Simulation summary

compound, space group, theory, N(E) within ~0.2 eV of E_F [states/eV per atom], mean magnitude of the group velocity on the Fermi surface [10⁵ m/s]
InBAsSb, R3m, PBE+D3(BJ), 0.373, 8.759